DFT results

GeSi2O6 (C2, #5), neutral Ge monovacancy, relative to the pure elements, supercell of 36 atoms; SevenNet-l3i5 (machine-learned potential); E_form 12.14 eV
MgZnSiO4 (Imma, #74), neutral antisite Si on the Zn sublattice, relative to the pure elements, supercell of 28 atoms; PBE+D3(BJ) (remark: doubtful: it includes the strain energy of another functional's geometry); E_form 0.94 eV
InGa2AlSb4 (Pmm2, #25), neutral Ga monovacancy (site 2 of 2), 32-atom supercell at -1.6% (001) epitaxial strain ({001} in tetragonal indexing), pure-element chemical potentials; PET-OMAD-S (machine-learned potential); E_form 1.87 eV
AgNO2 (Imm2, #44), neutral Ag monovacancy, relative to the pure elements, supercell of 32 atoms; r²SCAN+D3(BJ); E_form 0.99 eV
LiCl (Immm, #71), neutral Cl monovacancy, in-plane strain: -2% biaxial, plane: (110), cell size: 32 atoms, μ_Li at the Li-rich limit; DFT (PBEsol); E_form 0.82 eV
SnMoS2Se2 (P3m1, #156), neutral antisite Se on the Sn sublattice (next to 6 Se), relative to the pure elements, supercell of 36 atoms; optB88-vdW (remark: doubtful: it includes the strain energy of another functional's geometry); E_form 0.25 eV
Pd5CdAs (P4/mmm, #123), neutral antisite Pd on the Cd sublattice, relative to the pure elements, supercell of 28 atoms; DFT-LDA (remark: doubtful: it includes the strain energy of another functional's geometry); E_form 1.58 eV
In6PAs5 (Cm, #8), neutral antisite In on the As sublattice (site 4 of 5), relative to the pure elements, supercell of 36 atoms; AM05 (remark: doubtful: it includes the strain energy of another functional's geometry); E_form 2.16 eV
Sc3In3AlN7 (Cm, #8), neutral N monovacancy (next to 2 Al, 3 In and 1 Sc), relative to the pure elements, supercell of 28 atoms; DFT (PBE) (remark: doubtful: it includes the strain energy of another functional's geometry); E_form 2.62 eV
In2GaAsSb2 (Pm), neutral In-on-As antisite (next to 2 Ga and 2 In), 24-atom cell, from the pure elements; rSCAN (remark: doubtful: it includes the strain energy of another functional's geometry); E_form 1.33 eV
W2SSe2Te (P3m1), neutral Te vacancy, 24-atom cell, from the pure elements; DFT-LDA (remark: doubtful: it includes the strain energy of another functional's geometry); E_form 2.23 eV
Cu3Al (P4/mmm, #123), neutral Al monovacancy, 32-atom simulation cell, Cu-rich chemical potentials; DFT (PBEsol) (remark: doubtful); E_form 1.19 eV
Ga6P5As (P3m1, #156), neutral antisite As on the P sublattice (site 2 of 5), relative to the pure elements, supercell of 36 atoms; DFT (PBEsol) (remark: doubtful); E_form 0.21 eV
Ga3AlN2P2 (P3m1), neutral Ga vacancy (site 1 of 3), 32-atom cell, from the pure elements; r2SCAN meta-GGA (remark: doubtful: it includes the strain energy of another functional's geometry); E_form 1.82 eV
CoNi3Si8 (Pmmm, #47), neutral Si monovacancy (next to 4 Ni), relative to the pure elements, supercell of 24 atoms; PW91; E_form 1.33 eV
Hf2NbTi3C6 (C2/m), neutral Ti vacancy (site 2 of 2), 24-atom cell, from the pure elements; PET-OMAD-S (machine-learned potential); E_form 8.82 eV